* bare Ru(0001), reaction [C4H10O3Si]* + Ru(tmm)(CO)3 → [C4H10O3Si]Ru(tmm)(CO)2* + CO (Ru(tmm)(CO)3 = tricarbonyl(trimethylenemethane)ruthenium) at a full inhibitor layer of butyltrihydroxysilane (bound by Si(nBu)(OH)3 → SiC4H11O3* + ½ H2; 5.1 per nm²), less one molecule per cell,, 1.57 nm² cell: r2SCAN+rVV10 (remark: the reference layer relaxed to a lower form) Bader charge of the reacting O atom at the transition state -1.45 e, Bader charge of the reacting Ru atom at the transition state 0.89 e, Bader charge of the reacting C atom at the transition state 1.12 e
* amorphous MoO$_{3}$ with 4.1 OH/nm² (model of the native oxide on Mo), reaction Ru(tmm)(CO)3 → Ru(tmm)(CO)2* + CO (Ru(tmm)(CO)3 = tricarbonyl(trimethylenemethane)ruthenium) at a full inhibitor layer of bis(dimethylamino)dimethylsilane (bound by SiMe2(NMe2)2 + H* → SiC4H12N* + C2H7N; 2.0 per nm²), less one molecule per cell,, 1.46 nm² supercell: r2SCAN+rVV10 (remark: an unconfirmed saddle; one patch of a glass that a learned potential made) Bader charge of the reacting O atom at the transition state -0.84 e, Bader charge of the reacting Ru atom at the transition state 0.91 e, Bader charge of the reacting C atom at the transition state 1.12 e
* amorphous SiO$_{2}$ with 4.1 OH/nm², reaction O-H* + SiH2I2 → O-SiH2I* + HI at a full inhibitor layer of (dimethylamino)trimethylsilane (bound by SiMe3(NMe2) + H* → SiC3H9* + C2H7N; 2.8 per nm²), 1.45 nm² supercell: r2SCAN+rVV10 (remark: one patch of a glass that a learned potential made; the slab has a lower form) Bader charge of the reacting O atom at the transition state -1.54 e, Bader charge of the reacting H atom at the transition state 0.61 e, Bader charge of the reacting Si atom at the transition state 2.51 e, Bader charge of the reacting I atom at the transition state -0.49 e
* model native oxide of W: a-WO$_{3}$, 4.1 OH nm⁻², reaction Ru(chd)(CO)3 → Ru(chd)(CO)2* + CO (Ru(chd)(CO)3 = tricarbonyl(1,3-cyclohexadiene)ruthenium), 1.46 nm² supercell: r2SCAN+rVV10 (remark: one patch of a glass that a learned potential made) Bader charge of the reacting O atom at the transition state -0.93 e, Bader charge of the reacting Ru atom at the transition state 0.85 e, Bader charge of the reacting C atom at the transition state 1.17 e
* amorphous Al$_{2}$O$_{3}$ with 7.2 OH/nm², reaction O-H* + InMe3 → O-InMe2* + CH4 (InMe3 = trimethylindium) at a full inhibitor layer of aniline (bound by aniline + OH* → C6H6N* + H2O; 4.5 per nm²), less one molecule per cell,, 1.11 nm² supercell: r2SCAN+rVV10 (remark: one patch of a glass that a learned potential made; the slab has a lower form) Bader charge of the reacting O atom at the transition state -1.50 e, Bader charge of the reacting H atom at the transition state 0.48 e, Bader charge of the reacting In atom at the transition state 1.44 e, Bader charge of the reacting C atom at the transition state -0.65 e
* aminated m-HfO$_{2}$(001) with 3.8 bridging NH$_{2}$/nm² and 3.8 bridging OH/nm², reaction C4H9S* → C4H8 + S* + H* at a full inhibitor layer of butanethiol (bound by BuSH + NH2* → C4H9S* + NH3; 3.8 per nm²), 1.06 nm² supercell: r2SCAN+rVV10 (remark: other bonds change too; the slab has a lower form) Bader charge of the reacting O atom at the transition state -1.29 e, Bader charge of the reacting S atom at the transition state -1.02 e, Bader charge of the reacting H atom at the transition state 0.44 e
* β-Si$_{3}$N$_{4}$(0001) with 6.0 × 10¹⁴ cm⁻² OH and 6.0 × 10¹⁴ cm⁻² NH, reaction O-[C4H12NSi]* + MoCl5 → O-MoCl4* + [C4H12NSi]Cl at a full inhibitor layer of bis(dimethylamino)dimethylsilane (bound by SiMe2(NMe2)2 + H* → SiC4H12N* + C2H7N; 2.0 per nm²), 1.50 nm² supercell: r2SCAN+rVV10 (remark: an unconfirmed saddle; the slab has a lower form) Bader charge of the reacting O atom at the transition state -1.53 e, Bader charge of the reacting Si atom at the transition state 2.91 e, Bader charge of the reacting Mo atom at the transition state 1.92 e
* W(110) with a (2×1) overlayer of 0.5 ML O in threefold hollow sites, reaction C4H9S* → C4H8 + S* + H* at a full inhibitor layer of butanethiol (bound by BuSH → C4H9S* + ½ H2; 5.3 per nm²), 1.70 nm² supercell: r2SCAN+rVV10 Bader charge of the reacting O atom at the transition state -1.15 e, Bader charge of the reacting S atom at the transition state -0.77 e, Bader charge of the reacting H atom at the transition state 0.39 e